- ordered AlP0.5Sb0.5 (space group #123), under 6 GPa: r2SCAN+D3(BJ) cell volume per atom 18.5 Å^3/atom